Computed values

Al$_3$RhY$_{10}$ [P6$_3$/mmc] | r2SCAN | B$_0$ 55 GPa
CaPd2F8 [C2/m] | r2SCAN | electron effective mass for density of states calculations 11 m₀ | effective conduction band density of states (300 K) 8.6e+20 per cm³ | energy distance to the next-lowest conduction band with the same spin orientation 0.00 eV | effective mass of holes 1.9 m₀ | valence-band density-of-states effective mass 11 m₀ | N$_V$ (300 K) 9e+20 per cm³